Calculated properties

tetragonal Sc2ZrTiCo4 (P4/mmm), +2.4% biaxial strain in the (100) plane by r²SCAN (remark: doubtful) -> mean density of states in a window of roughly ±0.2 eV centred on E_F 0.397 states/eV per atom, spin polarization near the Fermi level 59.43 %, maximum spin magnetic moment on a single atom 1.339 μB, E_strain 12.79 meV per atom, mean biaxial stress (tension positive) 5.425 GPa
rhombohedral PdZrF6 (R-3), at 1.5 GPa by r2SCAN+rVV10 -> mean density of states in a window of roughly ±0.2 eV centred on E_F 1.090 states/eV per atom